First-principles data

At the MACE-MPA-0 (machine-learned potential) level, a neutral Ga vacancy ($\mathrm{V_{Ga}}$) in In$_{6}$Ga (space group C2/m) (supercell of 28 atoms, under indium-rich conditions) (remark: doubtful: it relaxed to a cell whose proportions differ from the given one's by over 8%) shows a formation energy of 0.26 eV.
At the PET-OMat-S (machine-learned potential) level, a neutral Mg vacancy ($\mathrm{V_{Mg}}$) (site 1 of 3) in Mg$_{3}$CdZn$_{2}$Se$_{6}$ (space group Cm) (36-atom supercell, referenced to the pure elements) shows a formation energy of 4.44 eV.
According to r2SCAN+SOC, a neutral Hf vacancy ($\mathrm{V_{Hf}}$) (next to 4 Ge) in Hf$_{3}$Ge (space group P1) (supercell of 32 atoms, under hafnium-rich conditions) (remark: doubtful: it includes the strain energy of another functional's geometry) has a formation energy of 3.08 eV.
At the WC level, a neutral Ge vacancy (site 6 of 11) in Sn3Ge11Si2 (space group P3m1) (48-atom cell, from the pure elements) (remark: doubtful: it includes the strain energy of another functional's geometry) shows a formation energy of 1.04 eV.
At the MACE-MPA-0 (machine-learned potential) level, a neutral N interstitial ($\mathrm{N_{i}}$) in V$_{2}$Pd (space group Fd$\bar{3}$m) (supercell of 24 atoms, under palladium-rich conditions) shows a formation energy of -0.07 eV.
According to r2SCAN+rVV10, a neutral S vacancy ($\mathrm{V_{S}}$) (next to 1 Nb and 2 Ta) in Ta$_{2}$NbMoS$_{8}$ (space group Pmm2) (24-atom supercell, referenced to the pure elements) has a formation energy of 2.74 eV.
At the DFT-PBEsol level, a neutral Te vacancy ($\mathrm{V_{Te}}$) (site 1 of 2) in Ag$_{2}$SnGeTe$_{4}$ (space group Fmm2) (32-atom supercell, referenced to the pure elements) shows a formation energy of 0.33 eV.
At the r2SCAN+rVV10 level, a neutral Pd vacancy ($\mathrm{V_{Pd}}$) in PdNiIn$_{4}$ (space group Fmmm) (24-atom supercell, referenced to the pure elements) (remark: doubtful: it includes the strain energy of another functional's geometry) shows a formation energy of 1.31 eV.
According to DFT-HSE06, a neutral Sr antisite on the Cs site ($\mathrm{Sr_{Cs}}$) in Cs$_{2}$SrMgBi$_{2}$ (space group P$\bar{4}$m2) (24-atom supercell, referenced to the pure elements) (remark: doubtful: it includes the strain energy of another functional's geometry) has a formation energy of 0.51 eV.
According to MS-B86bl, a neutral Sc interstitial in MgScZn3 (space group P21/m) (40-atom cell, from the pure elements) (remark: doubtful: it includes the strain energy of another functional's geometry) has a formation energy of 1.89 eV.
At the PET-MAD-S 1.6 (machine-learned potential) level, a neutral Mg vacancy ($\mathrm{V_{Mg}}$) (site 2 of 3) in Mg$_{5}$Rh$_{6}$Bi (space group C2/m) (36-atom supercell, referenced to the pure elements) shows a formation energy of 3.46 eV.
At the vdW-DF2 level, a neutral Fr vacancy ($\mathrm{V_{Fr}}$) (8-fold site) in Fr$_{2}$AsP$_{2}$ (space group Fmmm) (30-atom supercell, referenced to the pure elements) (remark: doubtful: it includes the strain energy of another functional's geometry) shows a formation energy of 1.46 eV.
At the DFT-r2SCAN level, a neutral P vacancy ($\mathrm{V_{P}}$) (site 4 of 4) in Fe$_{3}$CoP$_{4}$ (space group Pm) (32-atom supercell, referenced to the pure elements) (remark: doubtful: it includes the strain energy of another functional's geometry) shows a formation energy of 2.71 eV.
According to DFT-r2SCAN, a neutral Mg vacancy ($\mathrm{V_{Mg}}$) in CsMgAgS$_{2}$ (space group Cmme) (30-atom supercell, referenced to the pure elements) has a formation energy of 5.59 eV.
At the OFR2 level, a neutral La vacancy ($\mathrm{V_{La}}$) in LaPt$_{3}$Al$_{2}$ (space group Cmcm) (24-atom supercell, referenced to the pure elements) (remark: doubtful: it includes the strain energy of another functional's geometry) shows a formation energy of 4.89 eV.
According to DFT-HSE06, a neutral P antisite on the As site ($\mathrm{P_{As}}$) (site 3 of 5) in In$_{2}$Al$_{5}$P$_{2}$As$_{5}$ (space group Cm) (42-atom supercell, referenced to the pure elements) (remark: doubtful: it includes the strain energy of another functional's geometry) has a formation energy of -0.11 eV.
According to rVV10, a neutral Se antisite on the Nb site ($\mathrm{Se_{Nb}}$) in NbNi$_{2}$Te$_{2}$Se (space group P$\bar{1}$) (36-atom supercell, referenced to the pure elements) has a formation energy of 2.79 eV.
According to r2SCAN+D3(BJ), a neutral In vacancy ($\mathrm{V_{In}}$) (next to 4 As) in AgIn$_{3}$As$_{2}$S$_{2}$ (space group P$\bar{4}$m2) (32-atom supercell, referenced to the pure elements) (remark: doubtful: it includes the strain energy of another functional's geometry) has a formation energy of 3.84 eV.
At the r2SCAN+rVV10 level, a neutral Sc antisite on the Co site ($\mathrm{Sc_{Co}}$) (next to 6 Co, 1 Sc and 7 Ti) in ScTi$_{5}$Co$_{6}$ (space group Immm) (24-atom supercell, referenced to the pure elements) shows a formation energy of 2.97 eV.
At the DFT (LDA) level, a neutral Ti vacancy ($\mathrm{V_{Ti}}$) in Ti$_{4}$P$_{3}$ (space group I$\bar{4}$3d) (supercell of 28 atoms, under phosphorus-rich conditions) (remark: doubtful: it includes the strain energy of another functional's geometry) shows a formation energy of 0.35 eV.
According to mBEEF, a neutral B interstitial ($\mathrm{B_{i}}$) in HfRhAs (space group Pnma) (24-atom supercell, referenced to the pure elements) (remark: doubtful: it includes the strain energy of another functional's geometry) has a formation energy of 2.51 eV.
At the DFT-PBEsol level, a neutral P vacancy ($\mathrm{V_{P}}$) (site 1 of 2) in Na$_{2}$CaP$_{2}$O$_{7}$ (space group P$\bar{1}$) (48-atom supercell, referenced to the pure elements) shows a formation energy of 15.39 eV.
At the r2SCAN+rVV10 level, neutral fluorine in an interstitial position in ReW2NbSe8 (space group Imm2, No. 44) (24-site supercell, all Δμ = 0 relative to the elemental phases) shows a formation energy of -0.21 eV.
According to DFT (LDA), a neutral Y vacancy ($\mathrm{V_{Y}}$) in YSc$_{4}$AlN$_{6}$ (space group P3m1) (48-atom supercell, referenced to the pure elements) (remark: doubtful: it includes the strain energy of another functional's geometry) has a formation energy of 8.65 eV.